Co3PdNi2 (space group Amm2) by r2SCAN meta-GGA → magnetic moment per atom 1.25 μB/atom
Cd2Ni3Pt3 (space group Pmmm) by DFT-LDA → magnetic moment per atom 0.21 μB/atom
Ni4Ir (space group I4/mmm) by HSE06 hybrid DFT → magnetic moment per atom 0.83 μB/atom
Pt5MnSb (space group P4/mmm) by DFT-LDA → magnetic moment per atom 0.62 μB/atom
MnAu3NaTe4 (space group P-43m) by rMS-RPBEl → magnetic moment per atom 0.35 μB/atom
MnCo4Pt (space group P2/m) by r2SCAN meta-GGA → magnetic moment per atom 1.86 μB/atom
C12H11Cl3CoN6 (space group P-1), at 3 GPa by r2SCAN+D3(BJ) → magnetic moment per atom 0.09 μB/atom
Fe5Pt4Ni (space group P4/mmm) by rev-vdW-DF2 → magnetic moment per atom 1.59 μB/atom
thortveitite-type manganese pyroarsenate, ↑↓↑↓ spin stacking of (001) planes by r2SCAN meta-GGA → magnetic moment per atom 0.00 μB/atom
Cu4O3 (space group I41/amd), -2.4% (110) biaxial strain by HSE06 hybrid DFT → magnetic moment per atom 0.29 μB/atom
AlCoRuW (space group Pmmm) by HSE06 hybrid DFT → magnetic moment per atom 0.46 μB/atom
AlFeRu2 (space group Fm-3m), -0.8% (110) biaxial strain by HSE06 hybrid DFT (remark: not the ground state) → magnetic moment per atom 0.80 μB/atom